Arsenic replacing sulfur (As_S) (site 2 of 4) in In₃Ga₅Se₄S₄ (P1, triclinic) (substituted fraction x = 1/8) was studied in PBE0, where its calculated widest gap near the Fermi level equals 0.792 eV and its calculated gap between filled and empty levels equals 0.000 eV.

InSn₃Bi(010) surface (P2₁/m, monoclinic) (6.0 Å thick) was studied in PBEsol, where its surface energy equals 0.46 J/m².

Within optB88-vdW, tungsten replacing niobium (W_Nb) in NbV₂ (Fd-3m, cubic) (substituted fraction x = 1/8) (remark: doubtful: it includes the strain energy of another functional's geometry) is found to have a substitution energy of -0.06 eV.

MgFe3O5 (Cmcm) was studied in PBEsol (remark: not the ground state; doubtful), where its volume equals 9.3 Å³ per atom.

HfMoSn₂Se₈ (C2/m, monoclinic) was studied in PBEsol (remark: not the ground state), where its net magnetic moment equals 0.00 μB per atom.

Within r²SCAN, Nb₂NiGe₂(100) surface (C2/m, monoclinic) (8.6 Å thick) is found to have a surface energy of 1.93 J/m².

Within MS-PBEl, LaIr₂Ga₂ (P4/nmm, tetragonal) (remark: doubtful: it includes the strain energy of another functional's geometry) is found to have a formation energy of -0.73 eV per atom.

Within MACE-MPA-0 (machine-learned potential), Ca₂CdAsBi (Cmc2₁, orthorhombic) is found to have a volume of 28.6 Å³ per atom.

Within MACE-MPA-0 (machine-learned potential), Ir₃Cu₂ (R-3m, rhombohedral) is found to have a formation energy of 0.08 eV per atom.

Neutral carbon at an interstitial site (Cᵢ) in Ca₂Pt₄NiGe₃ (P-4m2, tetragonal) (30-atom supercell) was studied in PBEsol, where its density of states within about 0.4 eV of the Fermi level equals 0.541 states/eV per atom.

Oxygen replacing sulfur (O_S) (next to 5 Ag) in Ba₂LaAg₅S₆ (C2/m, monoclinic) (substituted fraction x = 1/12) was studied in PBEsol (remark: doubtful: it relaxed to a cell whose proportions differ from the given one's by over 8%), where its substitution energy equals 0.07 eV.

Within PBEsol, neutral interstitial copper (Cuᵢ) in La₄Pt₃Cu (Pmm2, orthorhombic) (32-atom supercell) is found to have a density of states within about 0.4 eV of the Fermi level of 0.749 states/eV per atom.

Within AM05, a neutral chromium monovacancy (V_Cr) in WCr₂ (Fd-3m, cubic) (24-atom supercell) is found to have a density of states within about 0.4 eV of the Fermi level of 1.164 states/eV per atom.

Nb₃WMo₂ (Imma, orthorhombic) was studied in PET-OMAD-S (machine-learned potential), where its bulk modulus equals 207 GPa.

Hf4Co2Ni2Si5Ge3 (Cm) was studied in PBEsol, where its formation energy equals -0.61 eV per atom.

Within LDA, the (100) surface of ZrV2B2 (I4/mmm) (10.2 Å film) is found to have a density of states within about 0.2 eV of the Fermi level of 0.684 states/eV per atom.

Ca₃S₅O (Imm2, orthorhombic) was studied in r²SCAN (remark: doubtful), where its mean electron effective mass equals 0.39 electron masses.

Within SevenNet-0 (machine-learned potential), NbO₂ (niobium dioxide) (P2₁/c, monoclinic) is found to have a formation energy of -2.46 eV per atom. When NbO2 (I41/a) is measured, the formation enthalpy is -796.2 kJ/mol (298 K).

Within PET-OMAD-S (machine-learned potential), Mg₃SiGe (Pmc2₁, orthorhombic) is found to have a transverse speed of sound in a polycrystal of 2.903 km/s and an elastic Debye temperature of 359.8 K.

Within rev-vdW-DF2, a nanosheet of Nb₂Sn₃S₆Se₄ (Cm, monoclinic) (2 ML) (remark: doubtful) is found to have an electron affinity of 5.67 eV.

Within PBEsol+DMFT, a sheet of NiBi2F8 (C2/m) (2 layers) (remark: not the ground state) is found to have a largest lasting moment of a d shell in the paramagnet of 1.943 μB and a largest instantaneous moment of a d shell of 1.958 μB.

A (001) film of FeCo6Ni2 (about 10 Å thick (on the ordered crystal's own axes)) was studied in HSE06, where its work function equals 3.90 eV.

Within HSE06, a nanosheet of Sn₄PtS₃Se₇ (Cm, monoclinic) (2 ML) is found to have a calculated band gap of 1.48 eV.

Boron replacing zinc in wurtzite zinc monoselenide (1 out of 18) was studied in LDA (remark: doubtful: it includes the strain energy of another functional's geometry), where its substitution energy equals 3.32 eV.

Within PBEsol, the (100) surface of LaRuGe3 (I4mm) (4.4 Å film) is found to have a surface energy of 1.28 J/m².

Within r²SCAN, a neutral oxygen monovacancy (V_O) (next to 1 Mn and 1 Ti) in Ba₃Ti₂MnO₉ (P-3m1, trigonal) (30-atom supercell) is found to have a net spin moment of the cell of 8 μB and a largest spin moment on one atom of 3.321 μB.

Within PBEsol, Y3RhAlIn2Ge2 (Ama2) is found to have a formation energy of -0.83 eV per atom.

Neutral interstitial gold (Auᵢ) in Sr₂AuBi (P4/mmm, tetragonal) (vs. pure elements, 32 atoms/cell) was studied in r2SCAN+SOC (remark: doubtful: it includes the strain energy of another functional's geometry), where its formation energy equals -0.44 eV.

Within HSE06, Sc₂AsPO₆ (R3m, rhombohedral) is found to have a volume of 14.5 Å³ per atom.

Silver replacing indium (Ag_In) in Ca₂Zn₃In (Cm, monoclinic) (substituted fraction x = 1/4) was studied in r2SCAN+SOC (remark: doubtful: it includes the strain energy of another functional's geometry), where its substitution energy equals 0.58 eV.

Within r2SCAN+rVV10, HfTiNiSi₂(100) surface (I-4m2, tetragonal) (3.8 Å thick) is found to have a surface energy of 1.85 J/m².

KBaSb(11-20) surface (P6₃/mmc, hexagonal) (6.0 Å thick) was studied in PET-OMat-S (machine-learned potential), where its surface energy equals 0.33 J/m².